Calculated properties

We ran HSE06 on BaSiS3 (C2/m) and found that its volume is 25.6 Å³/atom. We ran PBEsol on the (100) surface of Na2UO4 (Pbam) (5.7 Å film) and found that its surface energy γ is 0.52 J/m^2. We ran r2SCAN on the (111) surface of AuCu3-type YTl3 (Pm-3m) (5.4 Å film) and found that its surface energy γ is 0.65 J/m^2. When a (010) slab of AgCu5 (Cmmm) (10.9 Å thick film) is calculated with LDA (remark: doubtful: it includes the strain energy of another functional's geometry), the surface energy γ is 2.00 J/m^2. When Fe4Co8SiGe3 (Pm-3m) is calculated with MS2 (remark: doubtful: it includes the strain energy of another functional's geometry), the formation energy is -0.35 eV/atom. We ran vdW-DF on Rb3CrF6 (Fm-3m) and found that its net magnetization is 0.30 μB/atom. We ran TASK on a sheet of Hf2SnSe6 (P-31m) (thickness 1 layer) and found that its electron affinity χ is 5.30 eV. We ran OFR2 on Cu2Sb2S5 (C2/m) and found that its D(E) averaged from about 0.2 eV below to about 0.2 eV above EF is 0.584 states/eV per atom. We ran r2SCAN on a (010) slab of ordered Cd0.2Hg0.8Se0.2Te0.8 (Imm2) (4.6 Å thick film) and found that its surface energy γ is 0.15 J/m^2. When a (110) film of Sc4RhGa3 (thickness ~9 Å, In replacing the outermost Ga atoms) is calculated with PBEsol, the D(E) averaged from about 0.2 eV below to about 0.2 eV above EF is 0.786 states/eV per atom. We ran HSE06 on the V_Ge^{0} defect (next to 3 Pd) in La2PdCuGe2 (P-6m2) (vs. pure elements, 24 atoms/cell) (remark: doubtful: it includes the strain energy of another functional's geometry) and found that its E_form is 2.47 eV. When K substituting for Sr in SrRh2B2N (I4/mmm) (1 in 5) is calculated with HSE06 (remark: doubtful: it includes the strain energy of another functional's geometry), the energy of substitution is 2.76 eV. We ran r2SCAN on ordered Cd1.5Zn6.5AuSe6Te3 (P1) (distant dopant pair) and found that its calculated largest energy gap near the Fermi level is 0.980 eV and its calculated HOMO-LUMO energy gap ΔEHL is 0.000 eV. When a (11-20) slab of PbSnTe2 (R-3m) (4.5 Å thick film) is calculated with LDA, the VBM depth below vacuum is 4.87 eV. When the (100) surface of AuAg4In (Cmmm) (8.2 Å film) is calculated with HSE12, the electron work function is 4.28 eV. When a (11-20) slab of Hf4AlC2Te (P-6m2) (8.4 Å thick film) is calculated with r2SCAN, the electron work function is 3.63 eV. When a (010) slab of CuAlSSe (Cc) (3.8 Å thick film) is calculated with PET-OMat-S (machine-learned potential), the surface energy γ is 0.34 J/m^2. When a (100) slab of Ni7Al (I4/mmm) (3.5 Å thick film) is calculated with PBEsol+SOC, the electron work function is 4.96 eV. We ran HSE06 on neutral antisite vanadium on the Ir sublattice (next to 10 Ir and 2 V) in VIr7 (Fm-3m) (supercell of 32 atoms) and found that its D(E) averaged from about 0.4 eV below to about 0.4 eV above EF is 0.640 states/eV per atom. We ran HSE03 on a (100) slab of Mn2CrCGe (I4/mcm) (10.4 Å thick film) (remark: doubtful: it includes the strain energy of another functional's geometry) and found that its surface energy γ is 1.15 J/m^2. We ran PBEsol on the P_S defect in LiAgAl2S4 (I-4) (1 in every 16 substituted) and found that its total magnetic moment per cell is 1 μ_B and its max. atomic spin moment ms is 0.313 μ_B. We ran PBEsol on Se substituting for C (6-fold site) in Al6C3N2 (R-3m) (1 in 12) and found that its energy of substitution is 2.13 eV. When Ag4Au5Cu6 (R3) is calculated with EAM (force field), the volume is 16.3 Å³/atom. When the V_Pd^{0} defect (next to 12 Pd) in RuPd7 (Fm-3m) (32-atom simulation cell, Ru-rich chemical potentials) is calculated with HSE06 (remark: doubtful: it includes the strain energy of another functional's geometry), the E_form is 1.38 eV.